Calculated properties

GGA-PBEsol gives BeCuGaSe3 in Cc (+0.5% biaxial strain in the (001) plane) a hole conductivity effective mass (directional harmonic mean) of 0.318 m0, a strain energy of 0.436 meV per atom and an average in-plane normal stress (+ tensile, − compressive) of 0.753 GPa. GGA-PBEsol predicts that monoclinic Ag2CO3 (under uniaxial strain of -1.5% in the [100] direction) (remark: doubtful) has a hole conductivity effective mass (directional harmonic mean) of 1.059 m0. r²SCAN gives Rb2PdH6 in Fm-3m (+1% biaxial strain in the (001) plane, other dimensions held) (remark: doubtful) a hole conductivity effective mass (directional harmonic mean) of 4.080 m0. GAM gives Ga2BN3 in Imm2 (at 10 GPa) a hole conductivity effective mass (directional harmonic mean) of 0.508 m0. GGA-PBEsol gives ZnCd2Mg3Se6 in P3m1 a hole conductivity effective mass (directional harmonic mean) of 0.373 m0, a G_VRH of 15.90 GPa, a Young's modulus (Voigt–Reuss–Hill average) of 43.22 GPa, an elastic constant C11 of 72.87 GPa and an elastic constant C12 of 42.52 GPa. rSCAN predicts that CH2As4 in P1 has a hole conductivity effective mass (directional harmonic mean) of 0.919 m0. rSCAN gives Sr2BiSbO6 in R-3 a hole conductivity effective mass (directional harmonic mean) of 1.049 m0. r²SCAN+rVV10+SOC predicts that CuCsF6 in R-3 (remark: doubtful) has a hole conductivity effective mass (directional harmonic mean) of 7.241 m0. LDA (VWN) predicts that Ag2TeI6 in R-3 (remark: doubtful) has a hole conductivity effective mass (directional harmonic mean) of 0.771 m0. LDA gives MgRbP in P4/nmm a hole conductivity effective mass (directional harmonic mean) of 0.682 m0. LDA gives Pd2HfO6 in P-31m a hole conductivity effective mass (directional harmonic mean) of 1.317 m0, a G_VRH of 97.99 GPa, a Young's modulus (Voigt–Reuss–Hill average) of 258.6 GPa, an elastic constant C11 of 391.5 GPa and an elastic constant C12 of 200.1 GPa. rVV10 gives C4H10Cl2N10Zn in C2/c (remark: doubtful) a hole conductivity effective mass (directional harmonic mean) of 6.673 m0.